Simulation summary

Compound  System  Theory  Remark  Infrared intensity per cell for polarization perpendicular to the surface [km/mol]
amorphous SiO₂ surface carrying 4.1 × 10¹⁴ OH/cm²  band of the bend of OH bonded to Si (mixed with the motion of the slab's own bonds; the 3rd highest in wavenumber of 3 such; one mode per cell) at the reacting site before the step O-H* + SiMe3(NMe2) → O-SiMe2(NMe2)* + CH4, 1.5 nm² cell  GGA-PBEsol  not checked against measurements; one small patch, and a learned potential made the glass; less sure, as it couples to atoms that were held  14